Simulation summary

amorphous SiO2 with a surface OH density of 4.1 nm⁻², etch step (*O)Si(OH)3 + H2O(g) → *OH + Si(OH)4(g) (H2O breaking the last Si-O back bond; once the site has reacted with 2 H2O), Si site, reactant r(Si-O) = 1.62, 1.63, 1.63, 1.63 Å, rupture of the 1.63 Å bond, A_cell = 1.45 nm² by RPBE//r2SCAN+rVV10 (remark: r2SCAN+rVV10 missed its lab check on barriers; a higher saddle may lie on the way; one patch of a glass that a learned potential made; one site of one small amorphous model; the surface is metastable, as it has a lower form) → barrier height ΔE‡ above the adsorbed pre-reaction complex 1.86 eV, energy of the transition state with respect to the infinitely separated reactants 1.57 eV, backward barrier from the surface-bound products 0.98 eV
Si(111) with one Cl on each top Si atom, etch step (*Si)SiCl3 + *Si-Cl → *Si-*Si + SiCl4(g), where the two that stay were already bonded before the step (SiCl4 leaving, with a neighbour's Cl; once the site has reacted with 2 HCl), 1.15 nm² slab cell by r2SCAN+rVV10 (remark: this method missed its lab check on barriers; includes the strain of a crowded layer) → activation energy barrier 0.43 eV, backward barrier from the adsorbed product state 0.97 eV